Compound, Space group, Method, Computed band-gap energy [eV], observed
monoclinic MgMnV4O12, C2, HSE06, 2.93, -
NaSrLaH6, P3, HSE06, 4.03, -
monoclinic Zr(PO4)F, C2/c, HSE06, 6.14, -
cubic Rb2GeBr6, Fm-3m, HSE06, 1.60, -
trigonal Ca4Ta2O9, P-3c1, HSE06, 6.28, -
SnO, Cmce, HSE06, 2.09, "SnO (P4/nmm): band gap 0.7 eV (indirect, approximate)"
rhombohedral Ba2Mg15Ag2, R-3m, r2SCAN, 0.00, -
tetragonal ScCo2Ga, P4/mmm, r2SCAN, 0.00, -
trigonal Ba3ScPu2O9, P-3m1, HSE06, 1.38, -
monoclinic Rb2BiNpTe4, P2/m, r2SCAN+rVV10, 1.02, -
rhombohedral Ag6MoF12, R-3, HSE06, 0.00, -
La2Zr2O7 pyrochlore, -, GW (G0W0@r2SCAN), 6.02, -